DFT results

Task: estimate the MACE-MPA-0 (machine-learned potential) result for Ti₅P₆ in Cmmm.
Answer: E_form -0.87 eV/atom

Task: estimate the GGA-PBEsol result for La4AsSe7 in P-4m2.
Answer: E_form -1.72 eV/atom

Q: What does HSE give for LaPtSbO₆ in P3̄1m?
A: The E_form is -1.83 eV/atom.

Task: estimate the HSE result for Ta₇CrAu₄ in I4mm.
Answer: E_form -0.02 eV/atom

Task: estimate the r²SCAN+D3(BJ) result for CaSbSe₂F in P4/nmm.
Answer: E_form -1.88 eV/atom

Task: estimate the LAK result for LuYMg6 in P4/mmm (remark: doubtful: it includes the strain energy of another functional's geometry).
Answer: E_form -0.05 eV/atom

Task: estimate the N12 result for MoNi₃Ag₄ in R3m (remark: doubtful: it includes the strain energy of another functional's geometry).
Answer: E_form 0.29 eV/atom

Task: estimate the rev-vdW-DF2 result for KOsO3 in Pm-3m.
Answer: E_form -1.40 eV/atom